Q: What does HSE06 give for Cs2PbGeO4 (space group Pmmn)?
A: The calculated least direct gap is 4.41 eV, the calculated band gap with spin-orbit coupling is 3.79 eV and the calculated least direct gap with spin-orbit coupling is 4.11 eV.

Q: What does r2SCAN give for Ba₃AlSi₂ (space group P2₁/c, no. 14)?
A: The calculated least direct gap is 0.19 eV.

Q: What does r2SCAN give for CuMgPdO₄ (space group Imma, no. 74)?
A: The calculated least direct gap is 0.78 eV.

Task: estimate the HSE06 result for Ac₂H₂TeS (space group P-3m1, no. 164).
Answer: calculated least direct gap 2.80 eV, calculated band gap with spin-orbit coupling 2.55 eV and calculated least direct gap with spin-orbit coupling 2.55 eV

Q: What does HSE06 give for RbInGa₂Br₈ (space group P-3, no. 147)?
A: The calculated least direct gap is 3.60 eV and the calculated band gap with spin-orbit coupling is 3.58 eV.

Task: estimate the HSE06 result for CeHS (space group P6₃/mmc, no. 194).
Answer: calculated least direct gap 2.06 eV

Task: estimate the HSE06 result for La3NpO4Cl4 (space group P4mm).
Answer: calculated least direct gap 2.94 eV

Task: estimate the HSE06 result for C5H5O4Cl (space group P-1).
Answer: calculated least direct gap 4.73 eV and calculated band gap with spin-orbit coupling 4.69 eV

Q: What does HSE06 give for BaC₂O₄ (barium oxalate) (space group P-1, no. 2)?
A: The calculated least direct gap is 5.05 eV and the calculated band gap with spin-orbit coupling is 4.93 eV.

Task: estimate the HSE06 result for C₈H₁₈Br₄Si₂ (space group P-1, no. 2).
Answer: calculated least direct gap 5.00 eV and calculated band gap with spin-orbit coupling 4.96 eV

Task: estimate the HSE06 result for inverse spinel copper cobaltite (space group Imma, no. 74).
Answer: calculated least direct gap 1.06 eV
In experiments on CuCo2O4 (spinel, Fd-3m), the optical gap is 1.38 eV (powder, direct transition, 32 nm crystallites, diffuse reflectance).

Task: estimate the HSE06 result for Rb₂TmYSe₄ (space group P2/m, no. 10) (remark: 4f levels left out).
Answer: calculated least direct gap 2.75 eV

Q: What does HSE06 give for C₁₄H₁₂N₂O₄SZn (space group P-1, no. 2)?
A: The calculated least direct gap is 3.57 eV and the calculated band gap with spin-orbit coupling is 3.45 eV.

Task: estimate the r2SCAN+rVV10 result for Cs₄NiAs₂ (space group R-3m, no. 166).
Answer: calculated least direct gap 0.98 eV

Task: estimate the GW (G0W0 from r2SCAN) result for LiAlAs₂O₇ (space group C2, no. 5).
Answer: calculated least direct gap 6.99 eV, quasiparticle weight at valence top 0.79, quasiparticle weight at conduction bottom 0.84, calculated band gap with spin-orbit coupling 6.95 eV and calculated least direct gap with spin-orbit coupling 6.99 eV

Q: What does HSE06 give for CuMnP₂O₇ (space group C2, no. 5)?
A: The calculated least direct gap is 2.21 eV.

Task: estimate the r2SCAN result for CaBeAsH (space group R-3m, no. 166).
Answer: calculated least direct gap 2.31 eV

Q: What does HSE06 give for K(H3PO4)(H2PO4) (space group P21/c)?
A: The calculated least direct gap is 7.60 eV and the calculated band gap with spin-orbit coupling is 7.53 eV.

Task: estimate the HSE06 result for AgAl₁₁O₁₇ (space group Ama2, no. 40).
Answer: calculated least direct gap 5.00 eV and calculated band gap with spin-orbit coupling 4.86 eV

Q: What does HSE06 give for In5Cl4F3 (space group C2/m)?
A: The calculated least direct gap is 2.55 eV and the calculated band gap with spin-orbit coupling is 2.47 eV.

Q: What does HSE06 give for Ag2PbSiS4 (space group I222)?
A: The calculated least direct gap is 1.68 eV, the calculated band gap with spin-orbit coupling is 0.59 eV and the calculated least direct gap with spin-orbit coupling is 0.73 eV.
In the lab, Ag2PbSiS4 (orthorhombic) shows a band gap of 1.87 eV.

Task: estimate the HSE06 result for C₁₂H₂₂Br₂ (space group C2/c, no. 15).
Answer: calculated least direct gap 3.59 eV and calculated band gap with spin-orbit coupling 3.59 eV

Task: estimate the HSE06 result for RbHfSe₃ (space group C2/m, no. 12).
Answer: calculated least direct gap 0.85 eV, calculated band gap with spin-orbit coupling 0.77 eV and calculated least direct gap with spin-orbit coupling 0.84 eV

Q: What does HSE06 give for RbNaIn2Br4 (space group P2/m)?
A: The calculated least direct gap is 2.93 eV and the calculated band gap with spin-orbit coupling is 2.89 eV.